Simulation summary

dielectric-dependent PBE0 gives the 4H-SiC/a-SiO1.22N0.52 interface (remark: a learned potential made the glass) a calculated electronic band gap of the insulating layer of 6.576 eV.